Simulation summary

When α-GeTe in R3m, rhombohedral (uniaxial [1-100] strain of -3%, laterally clamped) is calculated with DFT (PBE), the E(ε) − E(0) is 6.987 meV/atom and the σ_uniaxial (tensile > 0) is -2.608 GPa. We ran MACE-MPA-0 (machine-learned potential) on hexagonal Be in P6_3/mmc, hexagonal (-1.2% strain applied along the [0001] axis) and found that its E(ε) − E(0) is 1.126 meV/atom and its σ_uniaxial (tensile > 0) is -3.941 GPa. When tetragonal B2NAs in P-4m2, tetragonal ((100)-plane biaxial strain: +2%, cell clamped out of plane) is calculated with GFN1-xTB (tight binding), the E(ε) − E(0) is 12.83 meV/atom and the avg. in-plane stress (+ = tension) is 10.20 GPa. We ran SevenNet-l3i5 (machine-learned potential) on RbYS2 in R-3m (+0.8% biaxial strain in the (0001) plane) and found that its E(ε) − E(0) is 0.943 meV/atom and its avg. in-plane stress (+ = tension) is 0.675 GPa. When rutile SnO2 ((001) plane strained biaxially by -2%) is calculated with rigid-ion Morse (force field), the E(ε) − E(0) is 12.59 meV/atom and the avg. in-plane stress (+ = tension) is -8.675 GPa. We ran AM05 on trigonal MgGeN2 in P3m1, trigonal ((0001) plane strained biaxially by +1.5%) and found that its E(ε) − E(0) is 4.690 meV/atom and its avg. in-plane stress (+ = tension) is 4.049 GPa. We ran AM05 on chalcopyrite-type LiPN2 (+1% strain applied along the [100] axis) and found that its E(ε) − E(0) is 0.480 meV/atom and its σ_uniaxial (tensile > 0) is 1.905 GPa. We ran EAM (force field) on Pt ((001)-plane biaxial strain: +2.4%, cell clamped out of plane) and found that its E(ε) − E(0) is 28.95 meV/atom and its avg. in-plane stress (+ = tension) is 11.74 GPa. When hcp Cd (+1.6% strain applied along the [0001] axis) is calculated with DFT (PBEsol) (remark: doubtful: the k-mesh, or the interpolation on it, may be too coarse), the E(ε) − E(0) is 1.386 meV/atom and the σ_uniaxial (tensile > 0) is 1.335 GPa. When delafossite CuGaO2 in R-3m (+3.6% uniaxial strain along [0001], other dimensions held) is calculated with PET-OMat-S+D3(BJ) (machine-learned potential), the E(ε) − E(0) is 19.70 meV/atom and the σ_uniaxial (tensile > 0) is 15.16 GPa. We ran DFT (r2SCAN) on ZnTe in F-43m (+1.5% biaxial strain in the (001) plane) and found that its E(ε) − E(0) is 2.636 meV/atom and its avg. in-plane stress (+ = tension) is 0.991 GPa. When B3 AlP ((001) plane strained biaxially by +2%) is calculated with GFN1-xTB (tight binding), the E(ε) − E(0) is 5.025 meV/atom and the avg. in-plane stress (+ = tension) is 1.827 GPa. We ran GFN1-xTB (tight binding) on CuAu-ordered GaAlAs2 (+1.6% strain applied along the [001] axis) and found that its E(ε) − E(0) is 0.951 meV/atom and its σ_uniaxial (tensile > 0) is 0.852 GPa. We ran GFN1-xTB (tight binding) on wurtzite InN in P63mc (+2.4% biaxial strain in the (0001) plane) and found that its E(ε) − E(0) is 8.055 meV/atom and its avg. in-plane stress (+ = tension) is 3.011 GPa. We ran r2SCAN+rVV10 on rhombohedral C in R-3m, rhombohedral ((0001)-plane biaxial strain: -3%, cell clamped out of plane) and found that its E(ε) − E(0) is 68.96 meV/atom and its avg. in-plane stress (+ = tension) is -43.52 GPa. We ran GFN1-xTB (tight binding) on Ir (+4.5% shear, axes [001] and [110]) and found that its E(ε) − E(0) is 13.35 meV/atom and its shear stress σs is 5.681 GPa. When trigonal AlB2N2P in P3m1, trigonal ((0001)-plane biaxial strain: +1.5%, cell clamped out of plane) is calculated with DFT (r2SCAN), the E(ε) − E(0) is 6.297 meV/atom and the avg. in-plane stress (+ = tension) is 7.167 GPa. When AgAlS2 in P3m1 (+1.5% uniaxial strain along [0001]) is calculated with DFT (r2SCAN), the E(ε) − E(0) is 2.061 meV/atom and the σ_uniaxial (tensile > 0) is 2.438 GPa. We ran EDIP (force field) on 2H-SiC in P63mc (-2.25% biaxial strain in the (10-10) plane, other dimensions held) and found that its E(ε) − E(0) is 18.48 meV/atom and its avg. in-plane stress (+ = tension) is -13.08 GPa. When TiSiC2 in P3m1 (+0.75% uniaxial strain along [11-20]) is calculated with DFT-LDA, the E(ε) − E(0) is 0.491 meV/atom and the σ_uniaxial (tensile > 0) is 1.842 GPa. When cristobalite-type BPO4 in I-4 (-1.5% biaxial strain in the (100) plane) is calculated with optB88-vdW, the E(ε) − E(0) is 3.387 meV/atom and the avg. in-plane stress (+ = tension) is -3.579 GPa. We ran bond-order (force field) on zinc-blende GaAs in F-43m (+2.4% uniaxial strain along [110], other dimensions held) and found that its E(ε) − E(0) is 5.310 meV/atom and its σ_uniaxial (tensile > 0) is 3.076 GPa. When Au in Fm-3m (-1.5% biaxial strain in the (110) plane) is calculated with EAM (force field), the E(ε) − E(0) is 4.028 meV/atom and the avg. in-plane stress (+ = tension) is -2.506 GPa. We ran DFT (PBE) on ZnSe ((001) plane strained biaxially by +2.4%) and found that its E(ε) − E(0) is 5.588 meV/atom. When GaP ((001)-plane biaxial strain: +1.5%, cell clamped out of plane) is calculated with MACE-MPA-0 (machine-learned potential), the E(ε) − E(0) is 5.213 meV/atom and the avg. in-plane stress (+ = tension) is 2.600 GPa. When zinc-blende InP in F-43m (+2% biaxial strain in the (110) plane, other dimensions held) is calculated with GFN1-xTB (tight binding), the E(ε) − E(0) is 9.787 meV/atom and the avg. in-plane stress (+ = tension) is 2.814 GPa. When rock-salt SrTe in Fm-3m, cubic ((001)-plane biaxial strain: +1.6%, cell clamped out of plane) is calculated with PET-OMat-S (machine-learned potential), the E(ε) − E(0) is 5.010 meV/atom and the avg. in-plane stress (+ = tension) is 1.248 GPa. When antifluorite Mg2Si (+2.4% strain applied along the [111] axis) is calculated with DFT (PBEsol), the E(ε) − E(0) is 3.954 meV/atom and the σ_uniaxial (tensile > 0) is 2.451 GPa. When ZrSiC2 in P3m1 (-4.5% biaxial strain in the (0001) plane, other dimensions held) is calculated with DFT (r2SCAN), the E(ε) − E(0) is 67.92 meV/atom and the avg. in-plane stress (+ = tension) is -19.70 GPa. When AuIn2 in Fm-3m (+3% biaxial strain in the (111) plane) is calculated with PET-MAD-S 1.6 (machine-learned potential), the E(ε) − E(0) is 9.647 meV/atom and the avg. in-plane stress (+ = tension) is 2.173 GPa. We ran GFN1-xTB (tight binding) on orthorhombic SiGe in Pmma, orthorhombic ((001) plane strained biaxially by -0.5%) and found that its E(ε) − E(0) is 0.432 meV/atom and its avg. in-plane stress (+ = tension) is -0.595 GPa. We ran r2SCAN+D4 on MgO (+2.25% shear, axes [001] and [110]) and found that its E(ε) − E(0) is 2.309 meV/atom and its shear stress σs is 3.610 GPa.